{"formula": "α-cristobalite SiO2(101) surface with 4.9 single silanol groups per nm²", "case": "band of the bend of OH bonded to Si (mixed with the Si-O stretch of OH bonded to Si; motion of the slab's own bonds; the lower in wavenumber of 2 such; 4 modes per cell) at the reacting site after the step O-H* + MoOCl4 → O-MoOCl3* + HCl, A_cell = 1.6 nm²", "xc": "DFT (PBEsol)", "remark": "not checked against measurements; the product may have lower forms", "per-cell infrared absorption intensity for light polarized normal to the surface [km/mol]": 110}